{"formula": "(1 1 0) Cu₂HgSiSe₂Te₂ surface", "sg": "Fmm2, #42", "case": "11.8 Å film", "xc": "DFT (r2SCAN)", "density of states within about 0.2 eV of the Fermi energy [states/eV per atom]": 0.605}
{"formula": "(0 1 0) Ca₂PdAu surface", "sg": "P2₁/m, #11", "case": "8.9 Å film", "xc": "hybrid DFT (HSE06)", "density of states within about 0.2 eV of the Fermi energy [states/eV per atom]": 0.418}
{"formula": "A15 Cr3Rh", "sg": "Pm-3n", "xc": "optB88-vdW", "density of states within about 0.4 eV of the Fermi energy [states/eV per atom]": 1.482}
{"formula": "B2 VRu", "sg": "Pm3̄m, #221", "case": "La replacing vanadium (La_V), 1 in 16", "xc": "r2SCAN+SOC", "substitutional energy [eV]": 2.6}
{"formula": "Cu2ZnSiS3Se", "sg": "Cm", "case": "(010) surface, 11.1 Å film", "xc": "DFT (r2SCAN)", "surface energy [J/m²]": 0.6}
{"formula": "RhCo₂Ni₉", "sg": "P4/mmm, #123", "xc": "DFT (r2SCAN)", "lattice parameter a [Å]": 3.557, "c-axis length [Å]": 10.38}
{"formula": "ordered Mg₀.₅Zn₀.₅O", "sg": "Pmmn, #59", "xc": "DFT (PBEsol)", "lattice parameter a [Å]": 3.008, "b-axis length [Å]": 4.241, "c-axis length [Å]": 5.987, "volumetric mass density [g/cm^3]": 5.291, "mean nearest-neighbor separation [Å]": 2.105, "average distance from Zn to its 6 nearest neighbors [Å]": 2.136}
{"formula": "(0 0 1) scandium(III) selenide surface", "sg": "Fddd, #70", "case": "11.4 Å film", "xc": "hybrid DFT (HSE06)", "calculated Eg (direct) [eV]": 2.099, "lab value": "bulk Sc2Se3 (Fddd): band gap 2.13 eV"}
{"formula": "Nb₅Ga₃", "case": "(101)-oriented film, about 11 Å thick, with Hf for the outermost Nb", "xc": "hybrid DFT (HSE06)", "density of states within about 0.2 eV of the Fermi energy [states/eV per atom]": 0.594}
{"formula": "SrTiSi₂O₇", "sg": "Cmcm, #63", "case": "Sb replacing Si (Sb_Si), 1 in 8", "xc": "DFT (r2SCAN)", "substitutional energy [eV]": 6.7}
{"formula": "wurtz-kesterite Li₂ZnSnSe₄", "case": "Pb replacing Li (Pb_Li) (site 1 of 2), 1 in 8", "xc": "SCAN+rVV10", "remark": "doubtful: it includes the strain energy of another functional's geometry", "substitutional energy [eV]": 2.9}
{"formula": "cobalt monosilicide", "sg": "P2₁/c, #14", "case": "Ir replacing Co (Ir_Co), 1 in 16", "xc": "DFT (PBEsol)", "substitutional energy [eV]": 0.3}